Computed values

[r2SCAN+rVV10] bare Ru(0001), reaction HfCp(NMe2)3 → C11H22HfN3* + H* (by C-H scission; HfCp(NMe2)3 = (cyclopentadienyl)tris(dimethylamido)hafnium) at a full inhibitor layer of ethanol (bound by EtOH → C2H5O* + ½ H2; 5.7 per nm²), less one molecule per cell,, 1.57 nm² cell (remark: an unconfirmed saddle; the inhibitors move aside, over an unknown barrier): transition-state Bader charge of the reacting Ru atom = 0.09 e, transition-state Bader charge of the reacting C atom = 0.25 e, transition-state Bader charge of the reacting H atom = -0.10 e
[transition-state theory on r2SCAN+rVV10] amorphous Al₂O₃ with 7.2 OH/nm², reaction O-H* + MoO2Cl2 → O-MoO2Cl* + HCl at a full inhibitor layer of 1-octanethiol (bound by OctSH + OH* → C8H17S* + H2O; 4.5 per nm²), surface cell area 1.11 nm², p = 10 Pa (remark: not checked against measurements; an unconfirmed saddle; one patch of a glass that a learned potential made; the separated products may be too high; the slab has a lower form; with estimated vibrations): log10 of the net rate per site in s⁻¹ at 250 °C, ignoring competing reactions = -13.3, log10 of the net rate per site in s⁻¹ at 400 °C, ignoring competing reactions = -10.4, log10 of the net rate per site in s⁻¹ at 550 °C, ignoring competing reactions = -8.5
[DFT-r2SCAN] indium gallium oxide (amorphous, 1 In per 1 Ga), O atom (bonded to 2 In and 1 Ga; 3.02 Å from the defect) at interstitial H (charge -1; as a hydroxyl; nearest metals In at 2.4 Å, Ga at 2.5 Å, In at 2.5 Å, In at 2.7 Å and Ga at 3.0 Å) (remark: such values missed their lab check; a learned potential made the glass; metals trap two of the electrons, and in HSE06 such forms are almost never as stable as charge +1; includes a lasting rearrangement of the glass): ¹⁷O quadrupole coupling constant (C_Q) = 4.33 MHz, asymmetry parameter η of the electric field gradient tensor = 0.60
[DFT-HSE06] polar orthorhombic (Pca21) ZrO₂ with Gd on 6.25% of the cation sites and F on 3.12% of the anion sites, fully relaxed (zero stress), one Zr₃₀Gd₂O₆₂F₂ SQS realization, single ferroelectric domain, Voigt axes 1 ∥ long lattice vector and 3 ∥ P counted from fluorite (remark: not checked against measurements): second-order elastic constant C44 = 84 GPa, second-order elastic constant C55 = 75 GPa, second-order elastic constant C66 = 112 GPa
[DFT-r2SCAN] amorphous indium gallium zinc oxide with an atomic ratio of In:Ga:Zn = 1:4:1, 10 O atoms (those within 4 Å of the defect) at interstitial H (charge -1; as H on metal; nearest metals Ga at 1.5 Å, Zn at 1.7 Å, Ga at 2.9 Å, Ga at 3.3 Å and Ga at 3.4 Å) (remark: not checked against measurements; a learned potential made the glass; usually not the lowest form at this charge; without the cell's charged background, about 0.2 eV higher per unit of positive charge): average initial-state O 1s core-level binding energy shift relative to the same atoms in the defect-free structure = -0.09 eV
[DFT-r2SCAN] polar Pca2₁ ZrO₂ with anion-site N at 3.12% and charge-compensating O vacancies at 1.56% of the O sites, (111) layer strained +2% along both in-plane axes, Zr₃₂O₆₁N₂ cell, single ferroelectric domain, long axis labeled 1, polarized along axis 3 relative to the fluorite structure (remark: not checked against measurements): effective d33 of a film clamped by its substrate, along the film normal = 0.02 pm/V
[ωB97M-V//r2SCAN+rVV10] N₂O/β-Ga₂O₃(010) adsorption system, bare surface, adsorbed without dissociation, 0.73/nm² (remark: the surface is metastable, as it has a lower form): Ead (negative values indicate attraction to the surface) = -0.62 eV
[PBE0-D3(BJ)] gas-phase reaction AlH2(SiMe3) → AlH2 + SiMe3 (remark: not checked against measurements): bond-breaking enthalpy at 298 K = 273.0 kJ mol⁻¹, molar reaction entropy Δ_rS_m at 298 K and 1 bar = 143 J/(mol K)
[r2SCAN-D4//ωB97X-D3(BJ)] dissociative ionization channel e⁻ + [GaBr₃]2(g) → GaBr₃⁺(g) + GaBr₃(g) + 2 e⁻ (remark: not checked against measurements): thermochemical onset at 0 K = 11.12 eV
[HSE06-D3(BJ)//r2SCAN+rVV10] bixbyite In₂O₃(111) ALD starting surface with 3.4 bridging hydroxyls (OH) per nm², reaction O-GaMe2* + H2O → O-GaMe(OH)* + CH4 (co-reactant's ligand exchange; following O-H* + GaMe3 → O-GaMe2* + CH4; the grafted Ga is bonded to one O and one OH of the surface), lateral cell area of 1.78 nm² (remark: r2SCAN+rVV10 missed its lab check on barriers; the barrier may be largely the molecule's release from another site): activation barrier from the adsorbed state = 1.38 eV, ETS relative to separated reactants = 0.35 eV, Ea,rev (from an intermediate) = 1.06 eV, energetic span of the reaction path, desorption included (largest rise from any state to a later one) = 1.40 eV
[RPBE-D3//r2SCAN+rVV10] SiF₂/α-cristobalite SiO₂(101), surface groups: 2.4 OSiMe3 nm⁻² + 2.4 OH nm⁻², coverage 0.61 per nm², reacted: SiCH3F2 (with CH3 from the surface, on Si) (remark: not checked against measurements; one of several forms of this termination; other products may be lower): ΔE_ads, reactive, from the gas phase (exothermic < 0) = -1.42 eV
[dielectric-dependent range-separated hybrid r2SCAN] Re-on-Zr defect in suspended monolayer β-ZrNCl (remark: depends on the cell's size; a charge is only barely stable; such values missed their lab check): E(-/2-) - E_VBM = 3.85 eV, E_CBM - E(-/2-) = 0.03 eV, absolute (-1/-2) transition level (vacuum level = 0) = -4.12 eV
[DFT-r2SCAN] tetragonal SnO₂ (P42/mnm) with 4.17% of the Sn atoms replaced by Ce (1.1×10²¹ cm⁻³), periodic array of neutral dopants, at the undoped r2SCAN lattice, site symmetry mmm (remark: not checked against measurements): average Ce nearest-neighbor distance = 2.204 Å, shortest Ce nearest-neighbor distance = 2.179 Å, maximum nearest-neighbour distance of Ce = 2.216 Å, displacement Δr of Ce relative to the host lattice site = 0.00 Å, average bond length of the replaced host atom before doping = 2.064 Å
[DFT (LDA)] wurtzite GaN with Lu on 16.7% of the cation sites, (0001) film at 0% biaxial strain, one quasi-random Ga40Lu8N48 cell, uniform polarization reversal through the layered hexagonal structure (remark: not checked against measurements): activation barrier for ferroelectric switching = 452.6 meV per formula unit, total energy change on polarization reversal with the dopant configuration frozen = 1.5 meV per formula unit, Psp (half the switching charge along c) = 125.6 μC/cm²
[DFT-r2SCAN] hcp Ru(0001) under a thin melt-quenched Ta layer, layer coverage 26 nm⁻², mean over 2 configurations, surface supercell area 101 Å² (remark: not checked against measurements; a learned potential made the layer; so thin a layer can crystallize, which makes the result depend on the cell): share of surface-reflected electrons that conserve k∥ = 0.43, R_inter (fraction of electrons reflected into another band) = 0.48
[scalar-relativistic CCSD(T)] isolated neutral Sr–W atom pair, lowest-lying state found, central collision (b = 0), energy in the centre-of-mass frame (remark: not checked against measurements; lacks spin-orbit coupling, which matters here): r_min(E = 10 eV) = 1.714 Å, r_min(E = 30 eV) = 1.469 Å, r_min(E = 100 eV) = 1.185 Å